Within DFT-r2SCAN, NbRh$_3$(20$\bar{2}$1) (space group P6$_3$/mmc) is found to have a γ$_{surf}$ of 2.68 J m⁻². Li$_2$Mg$_3$Hg$_3$SiS$_9$(132) (space group Cm) was studied in DFT-r2SCAN, where its γ$_{surf}$ equals 0.47 J m⁻². Within DFT-HSE06, Hf$_2$V$_2$WO$_{12}$ (space group Pbcn) is found to have a calculated band gap of 4.69 eV. Ti$_2$Sb$_3$S$_4$ (space group P$\bar{1}$) was studied in r2SCAN+D3, where its ρ equals 4.59 g/cc, its energy relative to the most stable decomposition products equals 23 meV/atom and its N(E$_F$) equals 0.27 per eV per atom.